First-principles data

Q: What does PET-MAD-S 1.6 (machine-learned potential) give for RhTaP(001) surface in No. 62 (14.3 Å film)?
A: The surface formation energy is 2.21 J/m².

Task: estimate the LDA result for TaH2(111) surface in No. 225 (5.2 Å film).
Answer: WF 4.65 eV